| Compound | Space group | Theory | DOS effective mass md* of the conduction band [m0] | Effective density of states for electrons at T = 300 K [cm^-3] | Energy difference between the first and second conduction bands [eV] | Effective mass of holes [m0] | Density-of-states mass md* for holes [m0] | Effective DOS Nv (T = 300 K) [cm^-3] |
|---|---|---|---|---|---|---|---|---|
| BeSe | P42/mnm | r2SCAN meta-GGA | 0.72 | 1.5e+19 | 2.05 | 0.63 | 1.6 | 5.2e+19 |
| PrNdCl3 | C2/m | r2SCAN+rVV10 | 4.2 | 2.2e+20 | 0.11 | 2.9 | 4.0 | 2e+20 |